Within DFT (r2SCAN), MgCN2 in R-3m, rhombohedral (-1% biaxial strain in the (11-20) plane) is found to have a calculated smallest direct gap of 5.186 eV.

Within DD-RSH-CAM, Ba2CdF6 in P-3m1, trigonal (on the lattice of Ba2MgF6) is found to have a calculated smallest direct gap of 11.04 eV.

Ba2ZrPbO6 in I4/m, tetragonal was studied in hybrid DFT (HSE06), where its calculated smallest direct gap equals 3.745 eV.

AlB4N3P2 in R3m, rhombohedral was studied in vdW-DF-cx, where its calculated smallest direct gap equals 1.381 eV.

Within hybrid DFT (HSE06), CdSb2 in I4122, tetragonal (+1.5% biaxial strain in the (110) plane, other dimensions held) is found to have a calculated smallest direct gap of 0.669 eV.

Ba3Ca4O7 in Immm, orthorhombic was studied in SCAN0, where its calculated smallest direct gap equals 4.782 eV.

Within evGW0@r²SCAN, SrCaAl2Si2O8F2 in C2, monoclinic (-0.75% biaxial strain in the (010) plane) is found to have a calculated smallest direct gap of 8.467 eV.

LuMgNO in P4/mmm (+1% biaxial strain in the (110) plane) was studied in r²SCAN50, where its calculated smallest direct gap equals 5.033 eV.